Simulation summary

| formula | case | method | remark | internuclear distance r between the attacked silicon and the leaving nitrogen [Å] | Si–O_mol distance at the attacked Si [Å] | distance between the O of the molecule and the transferred H [Å] | leaving N–transferred H separation [Å] |
|---|---|---|---|---|---|---|---|
| amorphous SiOCN with 11 at.% H (Si₄₀O₄₀N₁₈C₁₀H₁₄ model) | reaction Si-N + CH3OH → Si-OCH3 + H-N of one molecule with one Si-N bond, molecule next to a bond of 1.74 Å taken as typical, not yet reacted, attacked Si having 2 O and 2 N neighbours, leaving N having 3 Si neighbours at 107° and 124° from the bond | r2SCAN+rVV10 | the glass is a bond-switching model | 1.75 | 5.74 | 0.97 | 4.34 |